Calculated properties

We ran r2SCAN+D3(BJ) on SbOBr (P4/nmm) (+4.5% biaxial strain in the (001) plane) (remark: doubtful) and found that its hole effective mass (harmonic mean over directions) is 0.860 m_e. When C7H3ClN2O2 (No. 2) (external pressure of 3 GPa) is calculated with HSE06+D3(BJ) (remark: doubtful), the hole effective mass (harmonic mean over directions) is 2.960 m_e. We ran r²SCAN on CdBe3Se2Te2 (No. 160) and found that its hole effective mass (harmonic mean over directions) is 0.326 m_e. We ran r2SCAN+D3(BJ) on C13H10N4Se5 (No. 5) (remark: doubtful: the cells may differ in a second way, such as a distortion that only some of them made, so their differences needn't come from the stated change) and found that its hole effective mass (harmonic mean over directions) is 1.198 m_e.